First-principles data

crystal & space group & theory & remark & energy of mixing from Cu2HPS4 and Li2HPS4 in the P1 structure [meV/atom] \\
\hline
LiCuHPS4 & P1 & PBEsol & doubtful: the cell and its end members may not have kept one structure & 0.091 \\